Simulation summary

crystal  symmetry  functional  result
LiYS2 (lithium yttrium sulfide)  P-3m1  GGA-PBEsol  computed electronic band gap 1.8 eV
Pt3Pd3Ag3InGa2  Cmm2  HSE  computed electronic band gap 0.0 eV
Cu-Ag-Zn-In compound CuAgZnIn  F-43m  r²SCAN  density of electronic states g(E) within roughly 0.2 eV on either side of the Fermi level 0.175 states/eV per atom
HfCu3  Pm-3m  optB88-vdW  computed electronic band gap 0.0 eV